At the rMS-RPBEl level, a neutral O self-interstitial (O<sub>i</sub>) in monoclinic BaNbP<sub>2</sub>O<sub>8</sub> in C2/m (36-atom cell, chemical potentials of the pure elements) (remark: doubtful: it includes the strain energy of another functional's geometry) shows a formation energy of -2.66 eV.
At the PBEsol level, Li substituting for Ga (4-fold site) in Sr2Ni4Ga3Sn in C222 (1 in 9) shows a lattice constant a of 6.031 Å, a lattice constant b of 6.065 Å, a lattice constant c of 9.852 Å, a mean distance from the doped site to its 4 nearest neighbours of 2.693 Å and a change in volume per atom of 0.456 %.
According to r2SCAN, tetragonal LuZnSn<sub>2</sub> in P4/nmm has a volume of 22.2 Å³ per atom.
At the PBEsol+DMFT level, the (001) surface of cubic Mn<sub>4</sub>GeS<sub>8</sub> in F-43m (thickness t = 4.6 Å) shows a largest lasting moment of a d shell in the paramagnet of 3.805 μB and a largest instantaneous moment of a d shell of 3.936 μB.
According to HSE12s, the (100) surface of tetragonal SrIrCoB<sub>2</sub> in I-4m2 (thickness t = 3.7 Å) (remark: doubtful) has a density of states within about 0.2 eV of the Fermi level of 0.443 states/eV per atom.
At the HSE06 level, Hf substituting for Ti in β-Al2TiO5 in Cmcm (1 in 6) shows a calculated widest gap near the Fermi level of 4.896 eV and a calculated gap between filled and empty levels of 4.896 eV.
At the PET-OMAD-S (machine-learned potential) level, rhombohedral MoRu<sub>3</sub>Ge<sub>4</sub> in R3 shows a bulk modulus of 181 GPa.
According to PBEsol, hexagonal Ta<sub>4</sub>AuSiC<sub>2</sub> in P-6m2 has a bulk modulus of 235 GPa.
According to PBEsol, the (0001) surface of rhombohedral FeCo<sub>4</sub> in R-3m (thickness t = 8.0 Å) has a mean distance to the nearest neighbour of 2.298 Å, a distance between the film's outermost nuclei of 6.914 Å and a shortest distance between two atoms of 2.245 Å.
According to PBEsol, the (100) surface of tetragonal ZrPd<sub>2</sub>Cu in I4/mmm (thickness t = 7.9 Å) has a density of states within about 0.2 eV of the Fermi level of 0.888 states/eV per atom.
According to EAM (force field), orthorhombic Cu<sub>3</sub>NiAl<sub>6</sub> in Amm2 (remark: doubtful: it relaxed to a cell whose proportions differ from the given one's by over 8%) has a volume of 14.9 Å³ per atom.
At the HSE06+D3 level, rhombohedral Pt<sub>3</sub>PdS<sub>8</sub> in R-3m shows a calculated smallest direct gap of 1.385 eV.